Calculated properties

Formula	Space group	System	Theory	Result
A15 niobium-tin	-	+2.4% strain applied along the [001] axis	hybrid DFT (HSE06)	DOS within ~0.2 eV of EF 0.764 states/eV per atom; E_strained − E_unstrained -5.369 meV per atom; longitudinal stress in uniaxial tension (+) or compression (−) 2.118 GPa
MoCr4Al	F-43m	-	WC	DOS within ~0.2 eV of EF 0.620 states/eV per atom
AuSbSe	C2/m, #12	at p = 4 GPa	BEEF-vdW	DOS within ~0.2 eV of EF 0.269 states/eV per atom
Zr2O	P42/mnm, #136	-	DFT (LDA)	DOS within ~0.2 eV of EF 0.503 states/eV per atom
HfGe2 (hafnium digermanide)	Cmcm, #63	+3% strain applied along the [100] axis	DFT (r2SCAN)	DOS within ~0.2 eV of EF 0.269 states/eV per atom; E_strained − E_unstrained 7.763 meV per atom; longitudinal stress in uniaxial tension (+) or compression (−) 4.810 GPa
Ni2RuW5	P-4m2, #115	-	DFT-PBEsol	DOS within ~0.2 eV of EF 0.812 states/eV per atom
Mo2V7	C2/m, #12	biaxial ε∥ = +1.5%, (100) plane	DFT (r2SCAN)	DOS within ~0.2 eV of EF 1.310 states/eV per atom; E_strained − E_unstrained 6.129 meV per atom; mean biaxial stress (tension positive) 4.585 GPa
CoAl3	P63/mmc	+1.5% uniaxial strain along [0001]	rMS-RPBEl	DOS within ~0.2 eV of EF 0.220 states/eV per atom; E_strained − E_unstrained 2.578 meV per atom; longitudinal stress in uniaxial tension (+) or compression (−) 3.955 GPa